Calculated properties

Q: What does DFT-r2SCAN give for Ta3N4 in Cmcm?
A: The E_form is -1.19 eV/atom.

Task: estimate the DFT-r2SCAN result for Sr5GeAs2 in P21/c.
Answer: V/N 33.7 Å³ per atom

Q: What does DFT-r2SCAN give for Zr3Cu5 in P21?
A: The V/N is 15.8 Å³ per atom.

Q: What does DFT-HSE06 give for Pb5SnO8 in P2/m?
A: The calculated E_g^dir is 2.46 eV.

Q: What does r²SCAN+rVV10 give for HfZrSnO6 in P21/c?
A: The calculated E_g^dir is 3.31 eV.

Q: What does DFT-r2SCAN give for a (211) slab of Ca4MgPdSi2 in I4/mcm?
A: The surface energy γ is 0.76 J/m2.

Task: estimate the DFT-r2SCAN result for KSrSb in F-43m.
Answer: compression modulus 23 GPa

Task: estimate the DFT-r2SCAN result for FePdAl2 in P4/mmm.
Answer: compression modulus 148 GPa

Q: What does r²SCAN+rVV10 give for Cr2RuSb6 in P21/c?
A: The V/N is 22.2 Å³ per atom.

Q: What does DFT-r2SCAN give for AgAlI4 in I-4?
A: The E_form is -0.66 eV/atom.

Q: What does DFT-r2SCAN give for Y5N4 in P-3m1 (spin polarisation off)?
A: The V/N is 16.6 Å³ per atom.

Q: What does DFT-HSE06 give for MgAl2Se4 in R-3m?
A: The calculated E_g^dir is 2.09 eV and the calculated E_g (with SOC) is 1.94 eV.

Q: What does DFT-r2SCAN give for Li2AgF6 in P21/c?
A: The crystal density is 3.77 g cm⁻³, the formation energy with respect to competing phases is 13 meV per atom and the cohesive energy per atom is 3.22 eV/atom.

Q: What does r²SCAN+U give for MnSiO3 (manganese(II) metasilicate) in C2/c?
A: The crystal density is 3.75 g cm⁻³ and the formation energy with respect to competing phases is 5 meV per atom.
Experimentally, MnSiO3 (rhodonite, triclinic, P-1) has a density of 3.72 g/cm³.

Task: estimate the r²SCAN+rVV10 result for Y2Pt2Te5 in P-1.
Answer: calculated band gap 0.00 eV

Task: estimate the r²SCAN+U result for Zn3VO5 in C2/m.
Answer: E_form -1.89 eV/atom

Task: estimate the DFT-r2SCAN result for La2GdScRuI5 in P1.
Answer: E_form -1.29 eV/atom

Task: estimate the r²SCAN+U+rVV10 result for Bi2FeO5 in P21 (remark: the magnetic order is undecided).
Answer: magnetic moment 0.17 μ_B/atom

Task: estimate the r²SCAN+rVV10 result for SnVO3F in P21/c.
Answer: calculated E_g^dir 0.81 eV

Task: estimate the DFT-r2SCAN result for GdRuO3 in Cmcm.
Answer: E_form -2.38 eV/atom

Q: What does DFT-r2SCAN give for CuZr2O5 in P212121?
A: The V/N is 12.3 Å³ per atom.

Q: What does DFT-r2SCAN give for PdTl in P213?
A: The calculated band gap is 0.00 eV.

Q: What does DFT-r2SCAN give for Ca3MoO5 in P21/c?
A: The E_form is -2.81 eV/atom.

Q: What does DFT-r2SCAN give for SrCoSb2S5 in P4/mbm?
A: The crystal density is 4.39 g cm⁻³, the formation energy with respect to competing phases is 215 meV per atom, the cohesive energy per atom is 3.58 eV/atom and the DOS at the Fermi level is 0.23 per eV per atom.

Q: What does DFT-r2SCAN give for GeTeS in P21/c?
A: The E_form is -0.23 eV/atom.

Q: What does r²SCAN+U give for Li2Ni5MnO8 in P4122 (element: Li)?
A: The average binding energy of lithium to the host lattice is 3.72 eV, the average open-circuit voltage (OCV) for full lithium removal is 3.72 V, the volume change upon lithium uptake relative to the lithium-free structure is 1.5 %, the energy above the convex hull of competing phases for the host emptied of all lithium is 50 meV per atom and the strain ε_max on complete Li removal is 0.6 %.

Q: What does r²SCAN+rVV10 give for a (10-10) slab of Th3Sb3As in R3c (remark: may be polar)?
A: The surface energy γ is 1.25 J/m2.

Q: What does r²SCAN+rVV10, harmonic give for Ti8OsCu2Te in C2/m (element: Cu)?
A: The lowest zone-centre optical mode frequency calculated with r2SCAN (negative if imaginary) is 65 cm⁻¹, the highest optical phonon frequency at the Gamma point calculated with r2SCAN without LO/TO splitting is 333 cm⁻¹, the ω_min at cell-doubling q-points (r2SCAN, negative if imaginary) is 49 cm⁻¹, the r²SCAN minimum phonon frequency (negative if imaginary, otherwise set to 0) is 0 cm⁻¹, the r²SCAN maximum phonon frequency ω_max is 342 cm⁻¹ and the ⟨ω_ph⟩ (r2SCAN) is 191 cm⁻¹.

Task: estimate the DFT-r2SCAN result for Co2N (dicobalt nitride) in Pnnm.
Answer: crystal density 7.97 g cm⁻³, cohesive energy per atom 4.56 eV/atom and DOS at the Fermi level 0.299 per eV per atom
In experiments on it, the density is 7.66 g/cm³ (X-ray density).

Task: estimate the DFT-r2SCAN result for a (112) slab of Mn4OsIr2Ga in P4/mmm.
Answer: work function 4.84 eV

Task: estimate the r²SCAN+U result for La2TbTiO6 in P21/c.
Answer: crystal density 6.87 g cm⁻³ and formation energy with respect to competing phases 43 meV per atom

Task: estimate the DFT-r2SCAN result for Ti5Co5Sn2C3 in I4/mmm.
Answer: E_form -0.56 eV/atom